First-principles data

Q: What does HSE06 give for ThAgLiK$_{2}$O$_{4}$ (space group Cm, No. 8)?
A: The lowest optical phonon at the zone centre (negative if imaginary) is 63.63 cm⁻¹.